{"formula": "cubic CuI(110)/ferroelectric orthorhombic ZrO₂(110) heterointerface", "xc": "r²SCAN+rVV10 with HSE06 band edges", "valence band offset of the film with respect to the substrate [eV]": 2.77, "conduction band offset of the film with respect to the substrate [eV]": -0.18}
{"formula": "LaScO₃(001)/BaSnO₃(110) heterointerface", "xc": "r²SCAN+rVV10 with HSE06 band edges", "remark": "this method missed its lab check", "valence band offset of the film with respect to the substrate [eV]": 0.46}